DFT results

1. Ni2NbTiSi4 (P4mm), V_Nb^{0} defect, 32-atom simulation cell: r2SCAN density of states within about 0.4 eV of the Fermi level 0.591 states/eV per atom
2. Cs2MnCl4 (C2/m), Bi substituting for Mn, 1 in 4: r2SCAN lattice constant a 7.289 Å, lattice constant b 7.697 Å, lattice constant c 9.208 Å, mean distance from the doped site to its 6 nearest neighbours 2.840 Å, change in volume per atom 6.472 %
3. Co2Cu2Cl6IBr (P1): r2SCAN net moment 0.67 μB per atom
4. LaRhPF (P4/nmm), (100) surface, 9.7 Å film: PBEsol work function 3.64 eV
5. Al8In(100) (I4/mmm), 17.6 Å thick film: LDA work function 4.17 eV
6. MgZnS2 (P-4m2), Cl substituting for S, 1 in 16: HSE06 calculated widest gap near the Fermi level 3.563 eV, calculated gap between filled and empty levels 0.000 eV
7. Ti2CrCo (Fm-3m), neutral Cr-on-Co antisite, 32-atom cell: PBEsol density of states within about 0.4 eV of the Fermi level 1.112 states/eV per atom, spin polarisation near the Fermi level 5.15 %, net spin moment of the cell 0.471 μB, largest spin moment on one atom 1.025 μB
8. Hf2Sb(001) (I4/mmm), 9.4 Å thick film: r²SCAN+rVV10 (remark: doubtful: it includes the strain energy of another functional's geometry) surface energy 2.73 J/m²
9. GaNiRhMn (F-43m): r²SCAN+rVV10 density of states within about 0.2 eV of the Fermi level 0.278 states/eV per atom, mean Fermi velocity 6.854 10⁵ m/s, spin polarisation near the Fermi level 34.73 %, largest spin moment on one atom 3.854 μB
10. Al3Ag4MgCa2 (P-4m2): HSE06 density of states within about 0.4 eV of the Fermi level 0.405 states/eV per atom
11. Hf2AsP(11-20) (P63/mmc), 7.4 Å thick film: r2SCAN work function 4.03 eV
12. AmP (Fm-3m): HSE06 calculated band gap 0.00 eV
13. MoTiV2O8 (Cmm2), N_O defect (site 3 of 4), 1 out of 16: HSE06 (remark: doubtful: it includes the strain energy of another functional's geometry) substitution energy 3.79 eV
14. yttrium disilicide (P6/mmm), Sc_Y defect, 1 out of 8: r2SCAN density of states within about 0.4 eV of the Fermi level 0.508 states/eV per atom
15. BaP3 (P21/c), K_Ba defect, 1 out of 8: PBEsol calculated widest gap near the Fermi level 1.096 eV, calculated gap between filled and empty levels 0.000 eV
16. ZnPt2RhSc4(10-10) (R-3m), 5.3 Å thick film: PBEsol work function 3.46 eV
17. Si2S3Se (Cm), Cl_S defect (site 2 of 3), 1 out of 24: LDA net spin moment of the cell 1 μB, largest spin moment on one atom 0.238 μB
18. Al2AgLiS4 (I-4), Sb_S defect, 1 out of 16: PET-OMat-S (machine-learned potential) substitution energy 3.15 eV
19. silver bismuth tungstate (C2/m): PBEsol energy of formation -1.77 eV per atom
20. NiPdCo4 (P-6m2), V_Co^{0} defect (next to 9 Co and 3 Pd), 54-atom simulation cell: PBEsol density of states within about 0.4 eV of the Fermi level 0.951 states/eV per atom, spin polarisation near the Fermi level -59.41 %, largest spin moment on one atom 1.803 μB
21. YCo2BGe (I4mm): r2SCAN volume 13.5 Å³ per atom
22. Al5P4Sb (Imm2): GFN1-xTB (tight binding) shear modulus (Hill average) 34.14 GPa, Young's modulus (Hill average) 88.32 GPa, highest zone-centre vibration of the computed cell 430.8 cm⁻¹, Poisson's ratio (Hill average) 0.293, Vickers hardness (empirical estimate) 5.156 GPa, longitudinal speed of sound in a polycrystal 6.367 km/s
23. SrPdSi (P213), Ag substituting for Pd, 1 in 16: HSE06 substitution energy 1.74 eV
24. ZnCd3S2Te2 (Pmm2), Te_Cd^{0} defect (next to 4 S), 32-atom supercell, elemental reference states: PBEsol defect formation energy 3.13 eV